DFT results

La3Pt4Zn7 (010) surface (Immm, #71) by r²SCAN -> E_surf 1.1 J/m²
Mg2CdZnS4 (Pmn2_1, #31) by DD-RSH-CAM with spin-orbit coupling -> computed electronic band gap 4.4 eV
Ta5S2 (I4/mmm, #139) by rev-vdW-DF2 -> calculated density 13.60 g/cm3, ΔE vs. competing phases 27 meV/atom, DOS at the Fermi level 0.43 per eV per atom
YMoO3 (121) surface (Pnma, #62) by r²SCAN+U+rVV10 -> E_surf 1.8 J/m²